DFT results

PBEsol predicts that threefold F beside Y in HfO2, 3 nm on 1.4 nm of SiO2 has an equivalent oxide thickness of 2.08 nm.